Calculated properties

- amorphous InGaZnO_x (In/Ga/Zn molar ratio 2/1/1), O atom (bonded to 2 In and 1 Ga; 3.18 Å from the defect) at an O vacancy (charge 0; the missing O was bonded to 2 Ga and 1 Zn; nearest metals Ga at 1.4 Å, Ga at 1.5 Å, Zn at 2.1 Å, Ga at 2.8 Å and Ga at 3.7 Å): HSE06 on r2SCAN geometries (remark: such values missed their lab check; a learned potential made the glass) ¹⁷O quadrupolar coupling constant C_Q -4.73 MHz
- low-density a-InGaZnO4 (ρ = 4.75 g/cm³), O atom (bonded to 1 Ga and 2 Zn; 3.70 Å from the defect) at an O vacancy (charge 0; the missing O was bonded to 1 In and 2 Ga; nearest metals Ga at 1.5 Å, In at 1.9 Å, Ga at 2.7 Å, Zn at 3.2 Å and Zn at 3.3 Å): HSE06 on r2SCAN geometries (remark: such values missed their lab check; a learned potential made the glass) ¹⁷O quadrupolar coupling constant C_Q 4.86 MHz